First-principles data

According to DFT (r2SCAN), Li2Pt (P6/mmm) has a mass density of 8.68 g/cm³, a ΔE vs. competing phases of -53 meV/atom, a cohesive energy of 3.50 eV per atom and a N(EF) of 0.22 per eV per atom.
At the DFT (r2SCAN) level, alpha-quartz SiO2 shows a mass density of 2.64 g/cm³ and a cohesive energy of 6.47 eV per atom. Experiment gives it a density of 2.65 g/cm³ (α-quartz (low quartz)) and a cohesive energy of 1851 kJ/mol (quartz, 0 K).
At the r2SCAN+rVV10 level, half-Heusler YPdSb (F-43m) shows a mass density of 7.50 g/cm³, a ΔE vs. competing phases of -107 meV/atom and a cohesive energy of 5.10 eV per atom.
At the DFT (r2SCAN) level, Pm4Lu2O9 (Cm) shows a mass density of 8.17 g/cm³.
According to DFT (r2SCAN), RbXeF3 (P63/mmc) has a mass density of 3.51 g/cm³, a ΔE vs. competing phases of 181 meV/atom and a cohesive energy of 2.07 eV per atom.
At the DFT (r2SCAN) level, cubic GeV4S8 shows a mass density of 3.77 g/cm³, a ΔE vs. competing phases of 3 meV/atom and a cohesive energy of 4.59 eV per atom. In the lab, it shows a density of 3.932 g/cm³ (cubic, calculated from X-ray cell).
At the DFT (r2SCAN) level, InCr2TaO8 (Imm2) shows a mass density of 6.71 g/cm³, a ΔE vs. competing phases of 120 meV/atom, a cohesive energy of 5.63 eV per atom and a N(EF) of 0.16 per eV per atom.
At the r2SCAN+rVV10 level, Mn2Ni2Be (I4/mmm) shows a mass density of 7.24 g/cm³, a ΔE vs. competing phases of 29 meV/atom, a cohesive energy of 4.40 eV per atom and a N(EF) of 0.39 per eV per atom.